Q: What does r2SCAN+SOC give for Hf(Ca) (8-fold site) in Ca4MgAg5 [P4/mmm] (1 out of 16)?
A: The DOS near E_F (about ±0.4 eV) is 0.563 states/eV per atom.

Q: What does r2SCAN give for Zn3Al [P4/mmm]?
A: The DOS near E_F (about ±0.4 eV) is 0.295 states/eV per atom.

Q: What does r2SCAN+D3(BJ)-ATM give for B(i)^0 in Pd5HgAs [P4/mmm] (28-atom supercell)?
A: The DOS near E_F (about ±0.4 eV) is 0.260 states/eV per atom.

Q: What does HSE06 give for W(Mo) (next to 6 Se) in a sheet of NbMo2Se4Te2 (1 out of 6) (remark: doubtful: the cells may differ in a second way, such as a distortion that only some of them made, so their differences needn't come from the stated change)?
A: The DOS near E_F (about ±0.4 eV) is 0.372 states/eV per atom.

Q: What does PBEsol give for Cd(Ga) (site 3 of 4) in Mg2ZnGa9 [P4/mmm] (1 out of 18)?
A: The DOS near E_F (about ±0.4 eV) is 0.356 states/eV per atom.

Q: What does r2SCAN give for Al substituting for Co in Zr4CoP [P4/mcc] (1 in 4)?
A: The DOS near E_F (about ±0.4 eV) is 0.911 states/eV per atom.

Task: estimate the HSE06 result for Sc(Zr) (next to 8 In, 1 Mg and 3 Zr) in MgZr5In6 [P-1] (1 out of 10).
Answer: DOS near E_F (about ±0.4 eV) 0.443 states/eV per atom

Task: estimate the PBEsol result for V(Cr)^0 in CrFe4Ir [F-43m] (24-atom supercell) (remark: doubtful).
Answer: DOS near E_F (about ±0.4 eV) 1.074 states/eV per atom, spin polarisation near the Fermi level 12.64 %, total magnetization of the cell 24.93 μ_B and maximum local spin moment 2.019 μ_B

Q: What does r2SCAN+SOC give for Nb14WRh [Cmmm]?
A: The DOS near E_F (about ±0.4 eV) is 1.040 states/eV per atom.

Task: estimate the HSEsol result for Sr2PdSn3 [Fmmm].
Answer: DOS near E_F (about ±0.4 eV) 0.368 states/eV per atom

Q: What does PBEsol give for a neutral Mn-on-Mg antisite (next to 10 Mg and 2 Mn) in Mg14MnBi [P-6m2] (32-atom cell)?
A: The DOS near E_F (about ±0.4 eV) is 0.510 states/eV per atom, the spin polarisation near the Fermi level is -24.86 % and the maximum local spin moment is 3.800 μ_B.

Task: estimate the HSE06 result for TaNb2N3 [Imm2].
Answer: DOS near E_F (about ±0.4 eV) 0.036 states/eV per atom